Simulation summary

Formula & Functional & Remark & Result \\
\hline
Pt(110) contact to ML BiOCl & r2SCAN+rVV10 with HSE06 band edges & this method failed a lab check: a barrier's change between two contacts, against spectra & p-SBH 3.374 eV \\
LiPd(10-10)/tetragonal PbTiO$_{3}$(100) interface & r2SCAN+rVV10 & - & minimum distance across the interface d$_{min}$ 1.83 Å; interface dipole (ID) -0.52 eV \\